First-principles data

| Compound | System | Theory | Remark | Binding energy Eb of the aluminum 2p3/2 level with respect to the vacuum level of the surface without adsorbates (calibrated to one measured line) [eV] |
|---|---|---|---|---|
| clean AlN(10-10) surface | surface Al atom (bonded to 3 N, and to N of the adsorbate; 0.1 Å above the adsorbate-free surface's top heavy atom; one of 2 alike) beside intact adsorbed Hf(NEtMe)4, surface concentration Γ = 0.59 nm⁻² | PBEsol ΔSCF on r2SCAN+rVV10 geometries | its lab check passed, but had no case like this; partly dissociated, with a bond stretched by over 18%; its calibration, in a metal, may not carry over; at best metastable, as a reacted form is lower | 77.31 |
| hydroxylated α-Al2O3(1-102) (4.1 terminal OH/nm², 4.1 bridging OH/nm²) | surface Al atom (bonded to 6 O; 1.7 Å below the adsorbate-free surface's top heavy atom) beside reacted HBr (split into Br (on Al) and H (on O)), surface concentration Γ = 0.82 nm⁻² | HSE06 ΔSCF on r2SCAN+rVV10 geometries | its lab check passed, but had no case like this; its calibration, in a metal, may not carry over; other products may be lower | 79.20 |